Computed values

[harmonic transition-state theory on rev-vdW-DF2] cyclo[CH2CHCHCHCHCH]* ring opening to CH2CHCHCHCHCH* over Cu(111) (remark: this method missed its lab check on barriers): log10 of the forward rate constant in s⁻¹ (200 °C) = -4.8, log10 of the forward rate constant in s⁻¹ (300 °C) = -1.7, log10 of the forward rate constant in s⁻¹ (400 °C) = 0.5, log10 of the backward rate constant in s⁻¹ (300 °C) = 4.3
[harmonic transition-state theory on r²SCAN+rVV10//rev-vdW-DF2] the reaction SiICH3* → CH3* + SiI* on Si-terminated NbSi2(10-12) (remark: the same calculation in rev-vdW-DF2 missed its lab check on barriers; the surface itself rearranges): log10 of the forward rate constant in s⁻¹ (200 °C) = 0.5, log10 of the forward rate constant in s⁻¹ (300 °C) = 2.5, log10 of the forward rate constant in s⁻¹ (400 °C) = 3.9
[harmonic transition-state theory on rev-vdW-DF2] splitting of an adsorbed N2 molecule into 2 N adatoms on Ir(111) (remark: this method missed its lab check on barriers): log10 of the forward rate constant in s⁻¹ (200 °C) = -13.2, log10 of the forward rate constant in s⁻¹ (300 °C) = -8.8, log10 of the forward rate constant in s⁻¹ (400 °C) = -5.7, log10 of the backward rate constant in s⁻¹ (300 °C, per site at unit coverages) = -8.5, log10 of the reaction probability per collision from the gas (300 °C) = -19.4
[harmonic transition-state theory on optB88-vdW//rev-vdW-DF2] CH2NH2* dissociation into CH2* and NH2* on Co(0001) (remark: the same calculation in rev-vdW-DF2 missed its lab check on barriers): log10 of the forward rate constant in s⁻¹ (200 °C) = 4.0, log10 of the forward rate constant in s⁻¹ (300 °C) = 5.7, log10 of the forward rate constant in s⁻¹ (400 °C) = 6.8, log10 of the backward rate constant in s⁻¹ (300 °C, per site at unit coverages) = 3.1
[harmonic transition-state theory on optB88-vdW//rev-vdW-DF2] CH2N* → CH2* + N* on the Si-terminated tetragonal MoSi2(112) surface (remark: the same calculation in rev-vdW-DF2 missed its lab check on barriers; the surface itself rearranges): log10 of the forward rate constant in s⁻¹ (200 °C) = 4.4, log10 of the forward rate constant in s⁻¹ (300 °C) = 6.0, log10 of the forward rate constant in s⁻¹ (400 °C) = 7.1, log10 of the backward rate constant in s⁻¹ (300 °C, per site at unit coverages) = 0.8
[harmonic transition-state theory on rev-vdW-DF2] reaction Al(C2H5)2(Cp)* → Al(C2H5)2* + (Cp)* on Al/Ir-terminated IrAl(110) (remark: this method missed its lab check on barriers): log10 of the forward rate constant in s⁻¹ (200 °C) = 6.7, log10 of the forward rate constant in s⁻¹ (300 °C) = 8.2, log10 of the forward rate constant in s⁻¹ (400 °C) = 9.2, log10 of the backward rate constant in s⁻¹ (300 °C, per site at unit coverages) = 8.8, log10 of the reaction probability per collision from the gas (300 °C) = 0.0
[harmonic transition-state theory on rev-vdW-DF2] SiH3N(CH3)2(ads) → SiH2N(CH3)2(ads) + H(ads) on Si-terminated Mo3Si(110) (remark: this method missed its lab check on barriers): log10 of the forward rate constant in s⁻¹ (200 °C) = 10.7, log10 of the forward rate constant in s⁻¹ (300 °C) = 11.2, log10 of the forward rate constant in s⁻¹ (400 °C) = 11.5, log10 of the reaction probability per collision from the gas (300 °C) = 0.0
[harmonic transition-state theory on RPBE//rev-vdW-DF2] reaction AlCl3* + CuCl* → AlCl4* + Cu* on the Al-terminated θ-CuAl2(001) surface (remark: the surface itself rearranges): log10 of the forward rate constant in s⁻¹ (200 °C, per site at unit coverages) = 4.0, log10 of the forward rate constant in s⁻¹ (300 °C, per site at unit coverages) = 5.5, log10 of the forward rate constant in s⁻¹ (400 °C, per site at unit coverages) = 6.5, log10 of the backward rate constant in s⁻¹ (300 °C, per site at unit coverages) = 8.5
[harmonic transition-state theory on RPBE//rev-vdW-DF2] the reaction cyclo[CH2CH2CH2CH2CH2CH2CHCH]* → cyclo[CH2CH2CH2CHCH2CH2CHCH]* + H* on Ru(0001): log10 of the forward rate constant in s⁻¹ (200 °C) = -1.0, log10 of the forward rate constant in s⁻¹ (300 °C) = 1.3, log10 of the forward rate constant in s⁻¹ (400 °C) = 3.0, log10 of the backward rate constant in s⁻¹ (300 °C, per site at unit coverages) = 6.1, log10 of the reaction probability per collision from the gas (300 °C) = -14.0
[harmonic transition-state theory on rev-vdW-DF2] WOCl4* + SiI3* -> WOCl3* + SiClI3* on Si-terminated tetragonal WSi2 (112) (remark: this method missed its lab check on barriers; close to its periodic image, so may depend on the cell's size; the barrier may be far too high, as the path may not begin at the reactant's lowest pose; only an estimate, as no saddle converged; further bonds break past the saddle): log10 of the forward rate constant in s⁻¹ (200 °C, per site at unit coverages) = 1.9, log10 of the forward rate constant in s⁻¹ (300 °C, per site at unit coverages) = 3.8, log10 of the forward rate constant in s⁻¹ (400 °C, per site at unit coverages) = 5.2
[harmonic transition-state theory on r²SCAN+rVV10//rev-vdW-DF2] CF3C(O)O* dissociation into CF3* and CO2* on Rh(111) (remark: the same calculation in rev-vdW-DF2 missed its lab check on barriers; the slab's lower magnetic state isn't used): log10 of the forward rate constant in s⁻¹ (200 °C) = -4.8, log10 of the forward rate constant in s⁻¹ (300 °C) = -1.7, log10 of the forward rate constant in s⁻¹ (400 °C) = 0.6, log10 of the backward rate constant in s⁻¹ (300 °C, per site at unit coverages) = -3.3
[harmonic transition-state theory on r²SCAN+rVV10//rev-vdW-DF2] cyclo[CH(SiH)CHCHCHCH]* → cyclo[CH(Si)CHCHCHCH]* + H* on Ru/Si-terminated CsCl-type RuSi(110) (remark: the same calculation in rev-vdW-DF2 missed its lab check on barriers): log10 of the forward rate constant in s⁻¹ (200 °C) = 5.8, log10 of the forward rate constant in s⁻¹ (300 °C) = 7.2, log10 of the forward rate constant in s⁻¹ (400 °C) = 8.1, log10 of the backward rate constant in s⁻¹ (300 °C, per site at unit coverages) = 10.1
[harmonic transition-state theory on RPBE//rev-vdW-DF2] dissociation step *Al(CH2CHCH2)Cl2 → *AlCl2 + *CH2CHCH2 on the (110) facet of CoAl terminated by both Al and Co (remark: the saddle has no imaginary mode on a rigid slab): log10 of the forward rate constant in s⁻¹ (200 °C) = 12.7, log10 of the forward rate constant in s⁻¹ (300 °C) = 12.6, log10 of the forward rate constant in s⁻¹ (400 °C) = 12.6, log10 of the backward rate constant in s⁻¹ (300 °C, per site at unit coverages) = 10.7, log10 of the reaction probability per collision from the gas (300 °C) = 0.0
[harmonic transition-state theory on RPBE//rev-vdW-DF2] fragmentation of a C6 chain adsorbed on Mo(321) into surface-bound CCCC and C2, chain-C6: a chain of bare carbon atoms (remark: further bonds break past the saddle): log10 of the forward rate constant in s⁻¹ (200 °C) = 8.3, log10 of the forward rate constant in s⁻¹ (300 °C) = 9.2, log10 of the forward rate constant in s⁻¹ (400 °C) = 9.8, log10 of the backward rate constant in s⁻¹ (300 °C, per site at unit coverages) = 3.0
[harmonic transition-state theory on optB88-vdW//rev-vdW-DF2] the reaction HI* → H* + I* on Si-terminated IrSi(011) (axes b < a < c) (remark: the same calculation in rev-vdW-DF2 missed its lab check on barriers; the saddle is mainly another motion than the bond's breaking): log10 of the forward rate constant in s⁻¹ (200 °C) = 12.0, log10 of the forward rate constant in s⁻¹ (300 °C) = 12.2, log10 of the forward rate constant in s⁻¹ (400 °C) = 12.3, log10 of the backward rate constant in s⁻¹ (300 °C, per site at unit coverages) = 1.4, log10 of the reaction probability per collision from the gas (300 °C) = 0.0
[harmonic transition-state theory on RPBE//rev-vdW-DF2] Ru(OH)* → Ru* + OH* on the Al-terminated (100) surface of RuAl: log10 of the forward rate constant in s⁻¹ (200 °C) = 8.1, log10 of the forward rate constant in s⁻¹ (300 °C) = 8.7, log10 of the forward rate constant in s⁻¹ (400 °C) = 9.2, log10 of the backward rate constant in s⁻¹ (300 °C, per site at unit coverages) = 7.1
[harmonic transition-state theory on rev-vdW-DF2] the reaction CHNH* → CH* + NH* on Si-terminated NiSi2(111) (remark: this method missed its lab check on barriers; the surface itself rearranges): log10 of the forward rate constant in s⁻¹ (200 °C) = -6.2, log10 of the forward rate constant in s⁻¹ (300 °C) = -2.8, log10 of the forward rate constant in s⁻¹ (400 °C) = -0.5, log10 of the backward rate constant in s⁻¹ (300 °C, per site at unit coverages) = 1.8
[harmonic transition-state theory on rev-vdW-DF2] Al(C2H5)Br(ads) → Al(C2H5)(ads) + Br(ads) on Al-terminated Al3Ti(110) (remark: this method missed its lab check on barriers): log10 of the forward rate constant in s⁻¹ (200 °C) = 10.9, log10 of the forward rate constant in s⁻¹ (300 °C) = 11.2, log10 of the forward rate constant in s⁻¹ (400 °C) = 11.3, log10 of the backward rate constant in s⁻¹ (300 °C, per site at unit coverages) = 12.5
[harmonic transition-state theory on rev-vdW-DF2] ALD surface step NH3* + Cl* → NH2* + HCl* on the Ni-terminated δ-Ni2Si(100) slab (b < a < c convention) (remark: this method missed its lab check on barriers): log10 of the forward rate constant in s⁻¹ (200 °C, per site at unit coverages) = -1.3, log10 of the forward rate constant in s⁻¹ (300 °C, per site at unit coverages) = 1.0, log10 of the forward rate constant in s⁻¹ (400 °C, per site at unit coverages) = 2.6, log10 of the backward rate constant in s⁻¹ (300 °C, per site at unit coverages) = 10.8
[harmonic transition-state theory on RPBE//rev-vdW-DF2] RhSi(011) surface process RhCl(PF3)2* + SiH3* → Rh(PF3)2* + SiH3Cl* (terminating layer Si, MnP-type crystal, axis order b < a < c): log10 of the forward rate constant in s⁻¹ (200 °C, per site at unit coverages) = 3.8, log10 of the forward rate constant in s⁻¹ (300 °C, per site at unit coverages) = 5.4, log10 of the forward rate constant in s⁻¹ (400 °C, per site at unit coverages) = 6.5, log10 of the backward rate constant in s⁻¹ (300 °C, per site at unit coverages) = 11.0
[harmonic transition-state theory on optB88-vdW//rev-vdW-DF2] the reaction CHC* → C2* + H* on Al-terminated γ-TiAl(110) (remark: the same calculation in rev-vdW-DF2 missed its lab check on barriers): log10 of the forward rate constant in s⁻¹ (200 °C) = 1.3, log10 of the forward rate constant in s⁻¹ (300 °C) = 3.5, log10 of the forward rate constant in s⁻¹ (400 °C) = 5.0, log10 of the backward rate constant in s⁻¹ (300 °C, per site at unit coverages) = 3.5
[harmonic transition-state theory on rev-vdW-DF2] reaction step ScBr3* + Al(N(CH3)2)2* → ScBr2* + Al(N(CH3)2)2Br* on Al3Sc(111) with both Al and Sc in the terminating layer (remark: this method missed its lab check on barriers): log10 of the forward rate constant in s⁻¹ (200 °C, per site at unit coverages) = 3.5, log10 of the forward rate constant in s⁻¹ (300 °C, per site at unit coverages) = 5.0, log10 of the forward rate constant in s⁻¹ (400 °C, per site at unit coverages) = 6.0
[harmonic transition-state theory on rev-vdW-DF2] dissociation step *Al(CH2CHCH2)Cl2 → *AlCl2 + *CH2CHCH2 on the (110) facet of NiAl terminated by both Al and Ni (remark: this method missed its lab check on barriers): log10 of the forward rate constant in s⁻¹ (200 °C) = 8.8, log10 of the forward rate constant in s⁻¹ (300 °C) = 9.4, log10 of the forward rate constant in s⁻¹ (400 °C) = 9.9, log10 of the backward rate constant in s⁻¹ (300 °C, per site at unit coverages) = 10.4, log10 of the reaction probability per collision from the gas (300 °C) = 0.0
[harmonic transition-state theory on r²SCAN+rVV10//rev-vdW-DF2] TaH2(ads) → TaH(ads) + H(ads) on Si-terminated TaSi2(10-12) (remark: the same calculation in rev-vdW-DF2 missed its lab check on barriers; the surface itself rearranges): log10 of the forward rate constant in s⁻¹ (200 °C) = 7.2, log10 of the forward rate constant in s⁻¹ (300 °C) = 8.3, log10 of the forward rate constant in s⁻¹ (400 °C) = 9.1, log10 of the backward rate constant in s⁻¹ (300 °C, per site at unit coverages) = 9.7
[harmonic transition-state theory on rev-vdW-DF2] TaF3(ads) → TaF2(ads) + F(ads) on Al-terminated Al3Ta(110) (remark: this method missed its lab check on barriers): log10 of the forward rate constant in s⁻¹ (200 °C) = 9.3, log10 of the forward rate constant in s⁻¹ (300 °C) = 9.9, log10 of the forward rate constant in s⁻¹ (400 °C) = 10.4, log10 of the backward rate constant in s⁻¹ (300 °C, per site at unit coverages) = 11.3, log10 of the reaction probability per collision from the gas (300 °C) = 0.0
[harmonic transition-state theory on r²SCAN+rVV10//rev-vdW-DF2] reaction Si2H6* → SiH3SiH2* + H* on Si-terminated CoSi2(111) precovered with 3.6 CO per nm², 1.12 nm² cell (remark: the same calculation in rev-vdW-DF2 missed its lab check on clean surfaces' barriers): log10 of the forward rate constant in s⁻¹ (200 °C) = 7.1, log10 of the forward rate constant in s⁻¹ (300 °C) = 7.9, log10 of the forward rate constant in s⁻¹ (400 °C) = 8.4, log10 of the backward rate constant in s⁻¹ (300 °C, per site at unit coverages) = 2.6, log10 of the reaction probability per collision from the gas (300 °C, if the layer doesn't block it) = -4.3
[harmonic transition-state theory on optB88-vdW//rev-vdW-DF2] SiCl2* → SiCl* + Cl* on the Si-terminated C54-TiSi2(111) surface (remark: the same calculation in rev-vdW-DF2 missed its lab check on barriers; the saddle has no imaginary mode on a rigid slab; the surface itself rearranges): log10 of the forward rate constant in s⁻¹ (200 °C) = 6.5, log10 of the forward rate constant in s⁻¹ (300 °C) = 7.5, log10 of the forward rate constant in s⁻¹ (400 °C) = 8.2, log10 of the backward rate constant in s⁻¹ (300 °C, per site at unit coverages) = 9.7, log10 of the reaction probability per collision from the gas (300 °C) = 0.0
[harmonic transition-state theory on r²SCAN+rVV10//rev-vdW-DF2] reaction Mo((CH3)3CN)N* → MoN* + (CH3)3CN* on Mo/N-terminated β-Mo2N(001) (remark: the same calculation in rev-vdW-DF2 missed its lab check on barriers; the program warned about an electronic state): log10 of the forward rate constant in s⁻¹ (200 °C) = 2.3, log10 of the forward rate constant in s⁻¹ (300 °C) = 4.1, log10 of the forward rate constant in s⁻¹ (400 °C) = 5.3
[harmonic transition-state theory on r²SCAN+rVV10//rev-vdW-DF2] reaction Ni(EtCp)* → Ni(cyclo[C(CHCH3)CHCHCHCH])* + H* on Ni/Si-terminated NiSi(111) (remark: the same calculation in rev-vdW-DF2 missed its lab check on barriers; the barrier may be too low, as DFT didn't follow the whole path): log10 of the forward rate constant in s⁻¹ (200 °C) = 6.5, log10 of the forward rate constant in s⁻¹ (300 °C) = 7.6, log10 of the forward rate constant in s⁻¹ (400 °C) = 8.4, log10 of the backward rate constant in s⁻¹ (300 °C, per site at unit coverages) = 0.4